## methylated a-SiO2 slab modeling SiOCH, bearing 2.8 Si-CH3 groups and 1.4 OH groups per nm², reaction O-H* + Al(iBu)3 → O-Al(iBu)2* + isobutane (Al(iBu)3 = triisobutylaluminium), surface cell area 1.45 nm², p = 10 Pa
transition-state theory on optB88-vdW//r²SCAN+rVV10 results
remark: r2SCAN+rVV10 missed its lab check on sticking probabilities; crowded by its periodic images; one patch of a glass that a learned potential made; the slab may have a lower form
activation energy for reaction out of the adsorbed state from the Arrhenius equation at 250 °C: 0.23 eV
log10 of the first-order rate constant for reaction of the adsorbed species, in s⁻¹, at 250 °C: 10.9

## beta-Si3N4 (0001) with 6.0 OH and 6.0 NH groups per nm², reaction O-H* + MoCl5 → O-MoCl4* + HCl at a full inhibitor layer of (dimethylamino)trimethylsilane (bound by SiMe3(NMe2) + H* → SiC3H9* + C2H7N; 2.0 per nm²), less one molecule per cell,, surface cell area 1.50 nm², p = 10 Pa
transition-state theory on r²SCAN+rVV10 results
remark: not checked against measurements; from a constrained structure, not a true saddle; the slab has a lower form; with estimated vibrations
activation energy for reaction out of the adsorbed state from the Arrhenius equation at 400 °C: 1.16 eV
lg(A/s⁻¹) for the forward reaction of the adsorbed reactant, T = 400 °C: 13.2
log10 of the first-order rate constant for reaction of the adsorbed species, in s⁻¹, at 400 °C: 4.5
common logarithm of the rate coefficient for the reverse process (per second) at 400 °C: 8.1
log10 of the reaction probability at 400 °C: -2.9